Computed values

## H interstitial near the o-HfO2(100)/a-Al2O3 interface, d = 3.5 Å from interface 1 into a-Al2O3, bonding: 1 O (q = +1), 2 Al (q = -1)
HSE06 results
remark: one site in one model; its depth differs with its charge; this method missed its lab check
thermodynamic transition level (+1/-1) with respect to the valence band maximum of orthorhombic HfO2: 4.11 eV
EC − ε(+1/-1) for orthorhombic HfO2: 1.92 eV
ε(+1/-1) − E_VBM, a-Al2O3: 3.68 eV
depth of the (+1/-1) defect level below the conduction band edge of amorphous Al2O3: 1.76 eV